DFT results

dissociative (e,2e) reaction of gas-phase IrOF₄ leading to neutral IrF₄ and the O⁺ ion by PBE0-D3(BJ)//ωB97X-D3(BJ) (remark: not checked against measurements) -> thermochemical threshold energy at 0 K 16.43 eV
the gas-phase dissociation BCl2(OSiH3)⁻ → BCl(OSiH3) + Cl⁻ by ωB97M-V//ωB97X-D3(BJ) (remark: not checked against measurements; the ion is at best metastable) -> dissociation energy at 0 K 1.54 eV
β-Ga2O3 (C2/m), vacancy on O's site, threefold (two tetrahedral Ga neighbors) O site, neutral, averaged over directions by HSE06 (partly with r2SCAN force constants) + T-matrix and Boltzmann transport (remark: the same calculation in r2SCAN missed its lab check; a lower structure may have been missed; this charge state may not be the stable one) -> threshold defect concentration (lowering the lattice thermal conductivity at 300 K by 10%) 1.1e+20 cm⁻³
(OH + H)/Ge(100)-(2×1) (one pair per dimer, all OH on one side of the row), C atom (in C9H24HfN3; bonded to 3 H and C; one of 3 alike) of the adsorbed product of the step O-H* + Hf(NEtMe)4 → O-Hf(NEtMe)3* + HNEtMe, surface coverage 0.78 nm⁻² by HSE06 ΔSCF on r2SCAN+rVV10 geometries (remark: its lab check passed, but had no case like this; the product may have lower forms) -> core-level C 1s binding energy (from the vacuum level of the adsorbate-free surface, calibrated to one measured line) 289.66 eV
hexagonal GaN (P63mc) in which Mg substitutes for 1.39% of the Ga (dopant concentration 6.1×10²⁰ cm⁻³), periodic neutral impurities, r2SCAN lattice of the undoped host, spin-orbit coupling neglected by TASK on r2SCAN geometries (remark: the same calculation in HSE06 missed its lab check) -> rise of the absorption edge (undoped host with as many holes in rigid bands) 0.176 eV, optical effective mass (undoped host with as many holes in rigid bands) 1.43 m_e, unscreened plasma energy (undoped host with as many holes in rigid bands) 0.767 eV
InGaZnO₄ (amorphous, low density, 5.53 g/cm³), H atom (neighbours Ga at 1.63 Å (which has 3 O), Zn at 1.77 Å (4 O); nearest O at 2.59 and 2.61 Å) at an O vacancy holding one H (charge +1; as H on metal; the missing O was bonded to 1 In, 1 Ga and 1 Zn; nearest metals Ga at 1.7 Å, Zn at 2.0 Å, In at 2.3 Å, Ga at 2.8 Å and Ga at 3.3 Å) by r2SCAN (remark: such values missed their lab check, which had only other elements; a learned potential made the glass; includes a lasting rearrangement of the glass) -> quadrupole coupling C_Q of ²H 0.069 MHz, field-gradient asymmetry η 0.33
the gas-phase ion-pair formation e⁻ + Fe(NO) → Fe⁺ + NO⁻ + e⁻ by ωB97M-V//ωB97X-D3(BJ) (remark: not checked against measurements; a ground state's spin is unsure; spin-contaminated) -> thermochemical threshold energy at 0 K 8.76 eV
otherwise unpassivated Si(001)-(2×1), reaction SH* → S* + H* (decomposition of an adsorbed fragment; the group's H moves to a surface Si atom that is two bonds from its site, and its S atom bonds to a surface Si atom that is two bonds from its site) at the two atoms of one dimer (Si-SH and Si-H), cell cross-section 2.36 nm² parallel to the surface by RPBE//r2SCAN+rVV10 (remark: r2SCAN+rVV10 missed its lab check on barriers; a spin crossing wasn't calculated) -> activation barrier (from the start of the path) 0.70 eV
interstitial C at the asymmetric 52.2° grain boundary (3 -4 0)/(2 -11 10) (Σ75) in bcc Mo, site ranked 11 of 140 from the most stable by a learned potential, 0.67 solute atoms per nm² by PBEsol (remark: not checked against measurements) -> segregation energy from its most stable site in bulk Mo (negative if bound) -1.62 eV
(2,4-dimethylpentadienyl)(ethylcyclopentadienyl)ruthenium adsorbed on amorphous Si3N4 with 4.3 NH2 and 4.3 NH per nm², adsorbed without dissociation, 0.86/nm² by RPBE-D3//r2SCAN+rVV10 (remark: not checked against measurements; one small patch, and a learned potential made the glass; the surface is metastable, as it has a lower form) -> adsorption energy (negative if bound) -0.95 eV
Pd13Ga5 (C2/m), r2SCAN structure, axes b < c < a by LAK -> mean Fermi velocity 6.32 ×10⁵ m/s
Pt(cyclo[C(CH2)CHCHCHCH])(CH3)3 adsorbed on Si-terminated PtSi(011) (axes b < a < c) by rev-vdW-DF2 (remark: this method missed its lab check; a pose with a barely broken bond is lower; some starts fell apart, so it may be short-lived) -> formation energy (against Pt(s), CH4(g) and H2(g)) 8.54 eV
amorphous indium gallium zinc oxide with an atomic ratio of In:Ga:Zn = 3:1:2, O atom (bonded to 2 In, 1 Ga and 1 Zn; to 2 In and 1 Ga without the defect; 2.58 Å from the defect) at an O vacancy holding one H (charge +1; as H on metal; the missing O was bonded to 2 In, 1 Ga and 1 Zn; nearest metals Zn at 1.8 Å, In at 2.0 Å, In at 2.1 Å, Ga at 2.8 Å and Ga at 3.5 Å) by r2SCAN (remark: not checked against measurements; a learned potential made the glass; without the cell's charged background, about 0.2 eV higher per unit of positive charge; with the core hole its sign may differ) -> initial-state O 1s binding-energy shift (relative to its element's mean in the defect-free film) 0.00 eV, initial-state O 1s binding-energy shift (relative to the same atom without the defect) 0.18 eV
4H-SiC(0001), with one OH on each top Si atom, reaction O-H* + Ru(tmm)(CO)3 → O-Ru(CO)3(tmm·H)* (Ru(tmm)(CO)3 = tricarbonyl(trimethylenemethane)ruthenium), 0.98 nm² cell, gas at 10 Pa by transition-state theory on rev-vdW-DF2//r2SCAN+rVV10 (remark: this method missed its lab check on sticking probabilities; on the hexagonally stacked one of this polytype's two terraces; with estimated vibrations) -> log10 of the rate constant of the reaction from the adsorbed state in s⁻¹ (250 °C) -5.3
an O vacancy in amorphous In-Ga oxide (In:Ga = 1:5), 180-atom sample no. 5 by r2SCAN + transition-state theory (remark: a learned potential made the glass; not checked against measurements) -> activation energy of the defect's diffusivity (charge +2, 100 to 400 °C) 1.37 eV, log10 of the diffusivity's Arrhenius prefactor in cm²/s (charge +2, 100 to 400 °C) -1.5
gaseous BH(NH3), name: amminehydridoboron by ωB97M-V without VV10//ωB97X-D3(BJ) (remark: a ground state's spin is unsure) -> dipole moment 6.26 D